DFT results

DFT (LDA) predicts that Sc2CoSiGe(001) in C2/m (8.3 Å film) has a D(E) averaged from about 0.2 eV below to about 0.2 eV above EF of 0.627 states/eV per atom.